Task: estimate the r²SCAN+rVV10 result for neutral antisite antimony on the indium sublattice in InAl₃As₂Sb₂ (space group R3m, no. 160) (32-atom host supercell, chemical potentials taken from the elemental phases).
Answer: ΔEf 2.25 eV

Q: What does DFT-r2SCAN give for neutral carbon in an interstitial position in CuMn₂Ge₂ (space group Pmma, no. 51) (30-atom host supercell, chemical potentials taken from the elemental phases)?
A: The ΔEf is 1.94 eV.

Task: estimate the GAM result for a neutral vacancy on the iron sublattice in Ba₃MgFe₂O₉ (space group P-3m1, no. 164) (30-atom host supercell, chemical potentials taken from the elemental phases) (remark: doubtful: it includes the strain energy of another functional's geometry).
Answer: ΔEf 6.69 eV

Q: What does MACE-MPA-0 (machine-learned potential) give for a neutral Ta-on-Ca antisite in CaTa2O6 (space group C2/m) (36-atom cell, from the pure elements)?
A: The ΔEf is 4.26 eV.

Q: What does PET-MAD-S 1.6 (machine-learned potential) give for neutral antisite indium on the lanthanum sublattice in La₂Zn₃InAl₄ (space group P-4m2, no. 115) (30-atom host supercell, chemical potentials taken from the elemental phases)?
A: The ΔEf is 3.51 eV.

Q: What does r²SCAN+rVV10 give for a neutral vacancy on the selenium sublattice (site 3 of 10) in Ta₂TiPt₂Se₁₀ (space group P1, no. 1) (30-atom host supercell, chemical potentials taken from the elemental phases) (remark: doubtful: it includes the strain energy of another functional's geometry)?
A: The ΔEf is 1.84 eV.

Q: What does DFT-PBEsol give for a neutral vacancy on the antimony sublattice in Al₅PSb₄ (space group I-4, no. 82) (40-atom host supercell, chemical potentials taken from the elemental phases)?
A: The ΔEf is 3.18 eV.

Q: What does vdW-DF2 give for neutral antisite copper on the nickel sublattice (site 2 of 2) in Ni₂CuAl₃ (space group P2₁/m, no. 11) (24-atom host supercell, chemical potentials taken from the elemental phases) (remark: doubtful: it includes the strain energy of another functional's geometry)?
A: The ΔEf is 1.18 eV.

Task: estimate the DFT-PBEsol result for neutral antisite silver on the palladium sublattice in ZrPdAg (space group P6₃/mmc, no. 194) (36-atom host supercell, chemical potentials taken from the elemental phases) (remark: doubtful: the cell's symmetry or starting geometry may have kept it from a lower structure).
Answer: ΔEf 1.32 eV

Task: estimate the SCAN+rVV10 result for a neutral B interstitial in MgNi4Zn (space group F-43m) (24-atom cell, from the pure elements) (remark: doubtful: it includes the strain energy of another functional's geometry).
Answer: ΔEf 0.69 eV

Task: estimate the DFT-HSE06 result for a neutral vacancy on the cesium sublattice (4-fold site) in anticotunnite cesium sulfide (supercell size: 48 atoms, chemical potential limit: Cs-rich) (remark: doubtful: it includes the strain energy of another functional's geometry).
Answer: ΔEf 2.73 eV

Task: estimate the BEEF-vdW result for neutral antisite aluminum on the magnesium sublattice in MgSc₂Al₉ (space group P4/mmm, no. 123) (48-atom host supercell, chemical potentials taken from the elemental phases) (remark: doubtful: it includes the strain energy of another functional's geometry).
Answer: ΔEf 0.23 eV